[r²SCAN] cubic indium(III) phosphide [F-43m], Cu on In's site at the P core of the 30° Shockley partial, Burgers vector 1/6⟨112⟩, line along ⟨110⟩, glide plane (111), core structure: glide set, with its core atoms paired along the line, one defect per 16.7 Å of line (remark: not checked against measurements; includes the potential of a charged line, which depends on the cell): transition level above the bulk valence band (-1/-2, at the core) = 0.69 eV
[r²SCAN] cubic gallium(III) arsenide [F-43m], interstitial Be at the As core of the 30° Shockley partial, Burgers vector 1/6⟨112⟩, line along ⟨110⟩, glide plane (111), core structure: glide set, with its core atoms paired along the line, one defect per 16.0 Å of line (remark: not checked against measurements): transition level above the bulk valence band (+2/0, in the bulk) = 0.55 eV
[HSE06 on r2SCAN geometries] hexagonal aluminum nitride [P6_3mc], Ti on Al's site at the threading screw (c-type) dislocation, b = [0001], line direction [0001], lowest-energy core found, one defect every 10.0 Å along the line (remark: not checked against measurements): transition level above the bulk valence band (0/-1, in the bulk) = 4.93 eV
[r²SCAN] cubic carbon [Fd-3m], Sn on C's site at the 90° Shockley partial, Burgers vector 1/6⟨112⟩, line along ⟨110⟩, glide plane (111), core structure: glide set, with the double-period reconstruction, one defect per 10.1 Å of line (remark: not checked against measurements): transition level above the bulk valence band (+1/0, at the core) = 0.06 eV, transition level above the bulk valence band (0/-1, at the core) = 2.63 eV